First-principles data

r²SCAN+D3(BJ) gives a Ge substitutional on Al in calcium aluminum selenide (Ca2Al2Se5) (P-3m1, #164) (1/8 substitution) a substitution energy of 2.34 eV.
MS1 gives yttrium copper selenide (Y2CuSe) (R-3m, #166) a density of states within about 0.4 eV of the Fermi level of 0.699 states/eV per atom.
r2SCAN meta-GGA predicts that the (100) surface plane of lithium silver molybdenum oxide (LiAgMoO4) (I-4, #82) (film thickness 5.0 Å) has a surface energy of 0.33 J/m2.
N12-SX predicts that a film with its surfaces parallel to the (110) planes of lithium chloride (LiCl) (≈12 Å thick, Li → Ag substitution at the outermost Li sites) has an ionization potential of 6.66 eV.
r2SCAN meta-GGA predicts that a Li substitutional on Mg in CsRbMg2Bi2 intermetallic (P4mm, #99) (1/8 substitution) has a lattice constant a of 4.996 Å, a lattice constant c of 9.014 Å, a mean distance from the doped site to its 4 nearest neighbours of 3.022 Å and a change in volume per atom of -0.153 %.
HSE06 hybrid DFT gives Pd2CuIn intermetallic (P4/mmm, #123) a density of states within about 0.4 eV of the Fermi level of 0.203 states/eV per atom.
HSEsol predicts that the (11-20) surface plane of hexagonal CsVCl3 (P63/mmc, #194) (film thickness 10.8 Å) (remark: not the ground state; doubtful: it includes the strain energy of another functional's geometry) has a surface energy of 0.16 J/m2.
DFT (PBEsol) gives Au substituting for Zn in MgHg2ZnTe4 (P3m1) (1 in 4) a calculated gap between filled and empty levels of 0.000 eV.
BEEF-vdW predicts that a Pd substitutional on In (site 2 of 2) in rhombohedral InSe (1/14 substitution) has a net spin moment of the cell of 1 μB and a largest spin moment on one atom of 0.377 μB.
DFT (PBEsol) gives a S substitutional on Br in KHBr2 (I4/mcm, #140) (1/16 substitution) a net spin moment of the cell of 1 μB and a largest spin moment on one atom of 0.150 μB.
DFT (PBEsol) predicts that Nb substituting for Zr in Y3Zr3TaN8 (R-3m) (1 in 12) (remark: doubtful) has a substitution energy of 1.33 eV.
optB86b-vdW predicts that a neutral O-site vacancy (next to 2 Ta) in potassium zirconium tantalum oxide (K3ZrTa2O9) (P-3m1, #164) (30-atom supercell, referenced to the pure elements) (remark: doubtful: it includes the strain energy of another functional's geometry) has a formation energy of 0.95 eV.